DFT results

| crystal | space group | theory | remark | energy of mixing from HfCoPt2 and HfFePt2 in the P4/mmm structure [meV/atom] |
|---|---|---|---|---|
| Hf-Fe-Co-Pt compound Hf₃FeCo₂Pt₆ | C2/m | hybrid DFT (HSE06) | doubtful | 3.206 |